| crystal | symmetry | case | functional | Seebeck coefficient at 600 K (doping 1e+18 per cm³) [μV/K] | Seebeck coefficient at 600 K (doping 1e+19 per cm³) [μV/K] | Seebeck coefficient at 600 K (doping 1e+20 per cm³) [μV/K] | Seebeck coefficient at 600 K (doping 1e+21 per cm³) [μV/K] |
|---|---|---|---|---|---|---|---|
| La(CN2)F | Cmcm | electrons | r2SCAN+SOC | -580 | -382 | -195 | -61 |
| LiAlSe2 | Pna21 | electrons | HSE06+SOC | -498 | -315 | -199 | -89 |